r2SCAN+U with the gap of HSE06, with independent particles gives La2CuFeO6 (R-3) a film extinction coefficient at 365 nm of 0.58 and a refractive index n of the film at 365 nm of 1.90. r2SCAN+U with the gap of HSE06, with independent particles gives VRhO4 (No. 30) a film extinction coefficient at 365 nm of 1.94 and a refractive index n of the film at 365 nm of 2.75. r2SCAN, with independent particles gives W3C (No. 167) a film extinction coefficient at 365 nm of 2.71 and a refractive index n of the film at 365 nm of 3.35. r2SCAN, with independent particles gives Zn2RhNi3Nb2 (No. 224) a film extinction coefficient at 365 nm of 3.77 and a refractive index n of the film at 365 nm of 3.12. r2SCAN, with independent particles predicts that Sr8Au3Si12 (Cmm2) has a film extinction coefficient at 365 nm of 2.28 and a refractive index n of the film at 365 nm of 2.85. r2SCAN+U with the gap of HSE06, with independent particles predicts that monoclinic wolframite-type WCuO4 has a film extinction coefficient at 365 nm of 0.07 and a refractive index n of the film at 365 nm of 2.71. r2SCAN with the gap of HSE06, with independent particles gives CuCoZr2Ge2 (No. 122) a film extinction coefficient at 365 nm of 2.97 and a refractive index n of the film at 365 nm of 3.79. r2SCAN, with independent particles gives CrB4 (No. 58) a film extinction coefficient at 365 nm of 2.45 and a refractive index n of the film at 365 nm of 2.96. r2SCAN+rVV10 with the gap of HSE06, with independent particles gives SnSc2Se4 (No. 62) a film extinction coefficient at 365 nm of 2.15 and a refractive index n of the film at 365 nm of 4.17. r2SCAN+U, with independent particles predicts that Pt3CuO4 (No. 65) has a film extinction coefficient at 365 nm of 1.25 and a refractive index n of the film at 365 nm of 2.80. r2SCAN+rVV10 with the gap of HSE06, with independent particles gives Zn3Ru8Te19 (Cmc21) a film extinction coefficient at 365 nm of 2.31 and a refractive index n of the film at 365 nm of 4.23. r2SCAN with the gap of HSE06, with independent particles predicts that NiZrGe half-Heusler has a film extinction coefficient at 365 nm of 2.83 and a refractive index n of the film at 365 nm of 4.48.